First-principles data

PbTiO4 in C2/c, (010) surface
functional: band alignment in G0W0 (on r2SCAN's bands)
G0W0 ionization potential: 9.08 eV
E_vac − E_CBM (G0W0, most stable face): 6.47 eV